DFT results

According to HSE06, AuGeTe4 (C2/m, No. 12) has an elastic-constant Debye temperature TD of 161.6 K.
According to HSEsol, NaLiCdO2 (C2/m, No. 12) has an elastic-constant Debye temperature TD of 342.6 K.